Simulation summary

When an O atom (bonded to 2 Ga and 1 Zn; 2.99 Å from the defect) at an O vacancy (charge 0; the missing O was bonded to 2 Ga and 1 Zn; nearest metals Zn at 1.6 Å, Ga at 1.6 Å, Ga at 2.7 Å, Zn at 3.7 Å and Ga at 3.7 Å) in amorphous Ga-Zn-O with Ga:Zn = 1:1 is calculated with LAK on r2SCAN geometries (remark: such values missed their lab check; a learned potential made the glass), the C_Q(¹⁷O) is 5.55 MHz.

When an O atom (of a hydroxyl; neighbours Zn at 1.98 Å (which has 5 O), In at 2.24 Å (5 O); H at 0.999 Å; 1.0 Å from the defect) at interstitial H (charge -1; as a hydroxyl; nearest metals Zn at 2.4 Å, Zn at 2.4 Å, Zn at 2.5 Å, In at 2.7 Å and In at 3.0 Å) in amorphous In-Zn-O with In:Zn = 1:1 is calculated with LAK on r2SCAN geometries (remark: such values missed their lab check; a learned potential made the glass; it may ionize in a larger cell; metals trap two of the electrons, and in HSE06 such forms are almost never as stable as charge +1; the sign means little, as η is near 1), the C_Q(¹⁷O) is -3.46 MHz and the quadrupolar asymmetry parameter ηQ is 0.97.

When an O atom (bonded to 1 In, 1 Ga and 2 Zn; 3.68 Å from the defect) at an O vacancy holding one H (charge +1; as H on metal; the missing O was bonded to 2 In and 1 Zn; nearest metals In at 2.1 Å, In at 2.1 Å, Zn at 2.3 Å, Ga at 2.9 Å and Zn at 3.1 Å) in amorphous InGaZnO4 is calculated with HSE06 on r2SCAN geometries (remark: such values missed their lab check; a learned potential made the glass; the structure isn't a minimum in HSE06), the C_Q(¹⁷O) is -3.22 MHz.

When an O atom (bonded to 4 In at 2.14 to 2.32 Å) in amorphous In2O3 (defect-free, quenched sample 3) is calculated with r2SCAN (remark: such values missed their lab check; a learned potential made the glass), the C_Q(¹⁷O) is -1.99 MHz and the quadrupolar asymmetry parameter ηQ is 0.64.

When an O atom (bonded to 2 Ga and 1 Zn; 2.76 Å from the defect) at an O vacancy holding one H (charge -1; as H on metal; the missing O was bonded to 1 In and 2 Ga; nearest metals Ga at 1.4 Å, In at 1.9 Å, Ga at 2.1 Å, In at 3.4 Å and Ga at 3.5 Å) in a-In–Ga–Zn–O with cation ratio In:Ga:Zn = 1:4:1 is calculated with LAK on r2SCAN geometries (remark: such values missed their lab check; a learned potential made the glass; metals trap two of the electrons, and in HSE06 such forms are almost never as stable as charge +1), the C_Q(¹⁷O) is 5.95 MHz.

We ran HSE06 on r2SCAN geometries on an O atom (bonded to 4 In; 3.07 Å from the defect) at interstitial H (charge +1; as a hydroxyl; nearest metals In at 2.5 Å, In at 2.7 Å, In at 2.8 Å, In at 2.8 Å and In at 2.9 Å) in amorphous In-Zn-O with In:Zn = 5:1 (remark: such values missed their lab check; a learned potential made the glass) and found that its C_Q(¹⁷O) is -2.34 MHz.

When an O atom (bonded to 3 In and 1 Zn at 2.08 to 2.45 Å) in a-In–Ga–Zn–O with cation ratio In:Ga:Zn = 2:1:1 (defect-free, quenched sample 6) is calculated with r2SCAN with semicore states (remark: such values missed their lab check; a learned potential made the glass), the C_Q(¹⁷O) is 4.41 MHz.

We ran LAK on r2SCAN geometries on an O atom (bonded to 1 In and 3 Zn at 1.96 to 2.20 Å) in a-In–Ga–Zn–O with cation ratio In:Ga:Zn = 5:1:3 (defect-free, quenched sample 4) (remark: such values missed their lab check; a learned potential made the glass; the sign means little, as η is near 1) and found that its C_Q(¹⁷O) is 2.10 MHz.

When an O atom (bonded to 3 In and 1 Zn; 3.04 Å from the defect) at an O vacancy holding one H (charge +1; as H on metal; the missing O was bonded to 1 In and 3 Zn; nearest metals Zn at 1.9 Å, Zn at 2.0 Å, In at 2.3 Å, Zn at 2.4 Å and Zn at 3.1 Å) in amorphous In-Zn-O with In:Zn = 1:3 is calculated with HSE06 on r2SCAN geometries (remark: such values missed their lab check; a learned potential made the glass), the C_Q(¹⁷O) is -2.43 MHz.

We ran LAK on r2SCAN geometries on an O atom (of a hydroxyl; neighbours Zn at 1.94 Å (which has 4 O), Zn at 2.05 Å (4 O), Zn at 2.07 Å (4 O); H at 1.003 Å; 1.0 Å from the defect) at interstitial H (charge +1; as a hydroxyl; nearest metals Zn at 2.4 Å, Zn at 2.4 Å, Zn at 2.6 Å, Zn at 2.8 Å and Zn at 2.8 Å) in amorphous Ga-Zn-O with Ga:Zn = 1:5 (remark: such values missed their lab check; a learned potential made the glass; includes a lasting rearrangement of the glass) and found that its C_Q(¹⁷O) is -4.61 MHz and its quadrupolar asymmetry parameter ηQ is 0.52.

When an O atom (bonded to 2 In and 2 Zn; 3.71 Å from the defect) at an O vacancy (charge +2; the missing O was bonded to 1 In and 3 Zn; nearest metals In at 2.1 Å, Zn at 2.3 Å, Zn at 2.5 Å, Zn at 2.8 Å and Ga at 3.4 Å) in a-In–Ga–Zn–O with cation ratio In:Ga:Zn = 1:1:2 is calculated with r2SCAN (remark: such values missed their lab check; a learned potential made the glass), the C_Q(¹⁷O) is -3.00 MHz and the quadrupolar asymmetry parameter ηQ is 0.59.

When an O atom (bonded to 2 In and 1 Ga; 3.86 Å from the defect) at interstitial H (charge +1; as a hydroxyl; nearest metals In at 2.7 Å, In at 2.7 Å, Ga at 2.8 Å, In at 2.8 Å and In at 2.9 Å) in amorphous In-Ga oxide (In:Ga = 1:1) is calculated with HSE06 on r2SCAN geometries (remark: such values missed their lab check; a learned potential made the glass; includes a lasting rearrangement of the glass), the C_Q(¹⁷O) is 5.14 MHz.

When an O atom (bonded to 3 Ga at 1.81 to 1.91 Å) in amorphous Ga2O3 (defect-free, quenched sample 1) is calculated with LAK on r2SCAN geometries (remark: such values missed their lab check; a learned potential made the glass), the C_Q(¹⁷O) is 5.28 MHz.

We ran r2SCAN with semicore states on an O atom (bonded to 2 In and 1 Ga at 1.82 to 2.15 Å) in amorphous In-Ga-O with In:Ga = 3:1 (defect-free, quenched sample 1) (remark: such values missed their lab check; a learned potential made the glass; the sign means little, as η is near 1) and found that its C_Q(¹⁷O) is -4.32 MHz.

When an O atom (bonded to 3 In and 1 Ga; 3.03 Å from the defect) at an O vacancy (charge 0; the missing O was bonded to 3 In and 1 Zn; nearest metals In at 1.9 Å, In at 2.2 Å, Zn at 2.3 Å, In at 2.3 Å and Zn at 3.2 Å) in a-In–Ga–Zn–O with cation ratio In:Ga:Zn = 4:2:3 is calculated with HSE06 on r2SCAN geometries (remark: such values missed their lab check; a learned potential made the glass; it may ionize in a larger cell), the C_Q(¹⁷O) is 2.41 MHz.

When an O atom (bonded to 4 Zn; 3.27 Å from the defect) at an O vacancy (charge +2; the missing O was bonded to 1 In, 2 Ga and 1 Zn; nearest metals Zn at 2.3 Å, In at 2.6 Å, Ga at 2.8 Å, Ga at 2.9 Å and Ga at 3.1 Å) in amorphous In-Ga-Zn oxide (In:Ga:Zn = 1:3:6) is calculated with r2SCAN (remark: such values missed their lab check; a learned potential made the glass; the sign means little, as η is near 1), the C_Q(¹⁷O) is -1.50 MHz and the quadrupolar asymmetry parameter ηQ is 0.97.

We ran HSE06 on r2SCAN geometries on an O atom (bonded to 2 Ga and 1 Zn; 3.81 Å from the defect) at interstitial H (charge -1; as a hydroxyl; nearest metals Zn at 2.3 Å, In at 2.5 Å, Zn at 2.5 Å, In at 2.6 Å and Ga at 2.7 Å) in a-In–Ga–Zn–O with cation ratio In:Ga:Zn = 2:1:2 (remark: such values missed their lab check; a learned potential made the glass; it may ionize in a larger cell; metals trap two of the electrons, and in HSE06 such forms are almost never as stable as charge +1; includes a lasting rearrangement of the glass) and found that its C_Q(¹⁷O) is 4.48 MHz.

We ran r2SCAN on an O atom (bonded to 2 In and 1 Ga; 3.29 Å from the defect) at an O vacancy (charge +2; the missing O was bonded to 1 In, 1 Ga and 2 Zn; nearest metals Zn at 2.6 Å, Zn at 2.9 Å, Ga at 3.1 Å, In at 3.1 Å and In at 3.4 Å) in a-In–Ga–Zn–O with cation ratio In:Ga:Zn = 3:1:2 (remark: such values missed their lab check; a learned potential made the glass; includes a lasting rearrangement of the glass) and found that its C_Q(¹⁷O) is 4.87 MHz and its quadrupolar asymmetry parameter ηQ is 0.07.

We ran r2SCAN on an O atom (bonded to 3 In and 1 Zn; 2.91 Å from the defect) at interstitial H (charge +1; as a hydroxyl; nearest metals In at 2.6 Å, In at 2.6 Å, Ga at 2.7 Å, In at 3.1 Å and Zn at 3.2 Å) in amorphous In-Ga-Zn oxide (In:Ga:Zn = 10:1:1) (remark: such values missed their lab check; a learned potential made the glass; the sign means little, as η is near 1) and found that its C_Q(¹⁷O) is 1.58 MHz and its quadrupolar asymmetry parameter ηQ is 0.94.

When an O atom (bonded to 4 Zn; 2.65 Å from the defect) at an O vacancy holding one H (charge -1; as H on metal; the missing O was bonded to 1 In and 3 Zn; nearest metals In at 1.9 Å, Zn at 1.9 Å, Zn at 2.3 Å, Zn at 2.4 Å and Zn at 3.6 Å) in amorphous In-Zn-O with In:Zn = 1:2 is calculated with r2SCAN (remark: such values missed their lab check; a learned potential made the glass; it may ionize in a larger cell; metals trap two of the electrons, and in HSE06 such forms are almost never as stable as charge +1), the C_Q(¹⁷O) is -2.42 MHz and the quadrupolar asymmetry parameter ηQ is 0.84.

We ran LAK on r2SCAN geometries on an O atom (bonded to 1 In and 2 Ga; 3.96 Å from the defect) at interstitial H (charge -1; as a hydroxyl; nearest metals In at 2.5 Å, In at 2.6 Å, In at 2.6 Å, Ga at 2.9 Å and In at 3.0 Å) in a-In–Ga–Zn–O with cation ratio In:Ga:Zn = 1:2:1 (remark: such values missed their lab check; a learned potential made the glass; it may ionize in a larger cell; metals trap two of the electrons, and in HSE06 such forms are almost never as stable as charge +1; includes a lasting rearrangement of the glass) and found that its C_Q(¹⁷O) is 4.10 MHz.

When an O atom (bonded to 2 In and 1 Ga; 3.68 Å from the defect) at interstitial H (charge -1; as a hydroxyl; nearest metals In at 2.5 Å, In at 2.6 Å, In at 2.7 Å, Zn at 2.8 Å and In at 2.8 Å) in a-In–Ga–Zn–O with cation ratio In:Ga:Zn = 3:1:1 is calculated with LAK on r2SCAN geometries (remark: such values missed their lab check; a learned potential made the glass; metals trap two of the electrons, and in HSE06 such forms are almost never as stable as charge +1; includes a lasting rearrangement of the glass; the sign means little, as η is near 1), the C_Q(¹⁷O) is -3.17 MHz.

We ran LAK on r2SCAN geometries on an O atom (bonded to 2 In and 1 Ga; 3.55 Å from the defect) at interstitial H (charge +1; as a hydroxyl; nearest metals In at 2.4 Å, Ga at 2.5 Å, In at 2.6 Å, Ga at 3.0 Å and Ga at 3.4 Å) in amorphous In-Ga oxide (In:Ga = 1:5) (remark: such values missed their lab check; a learned potential made the glass) and found that its C_Q(¹⁷O) is 5.07 MHz.

When an O atom (bonded to 2 In and 1 Ga; to 2 In, 1 Ga and 1 Zn without the defect; 2.82 Å from the defect) at an O vacancy (charge +2; the missing O was bonded to 2 In, 1 Ga and 1 Zn; nearest metals Ga at 2.3 Å, In at 2.3 Å, In at 2.5 Å, Zn at 2.7 Å and In at 3.6 Å) in a-In–Ga–Zn–O with cation ratio In:Ga:Zn = 4:1:1 is calculated with LAK on r2SCAN geometries (remark: such values missed their lab check; a learned potential made the glass; includes a lasting rearrangement of the glass), the C_Q(¹⁷O) is 4.38 MHz.